Computed values

freestanding (001)-oriented ZrO2 thin film 6 cation layers thick, cut from the ferroelectric orthorhombic Pca2_1 phase, polar axis along c, 1×2 supercell (53 Å²) with 2 OH⁻ adsorbed on the positive surface and 2 H⁺ on the negative surface, 1 Ca substituting for Zr and 1 oxygen vacancy, dopants in the outermost cation layer of the positive polar surface; r²SCAN on r²SCAN+rVV10 geometries (remark: not checked against measurements; the doped film is only metastable); solution energy per calcium atom from rock-salt CaO, releasing monoclinic ZrO2 -0.522 eV per Ca